When a B-on-O substitution in B-ditantalum pentoxide (Wyckoff position 8f, coordinated by 2 Ta at 1.92 Å on average) is calculated with r²SCAN, the Bader charge of the B atom (defect charge +5) is 2.44 e, the Bader charge of the B atom (defect charge +3) is 1.34 e, the Bader charge of the B atom (defect charge -2) is -0.14 e and the Bader charge of the B atom (defect charge -3) is -0.17 e.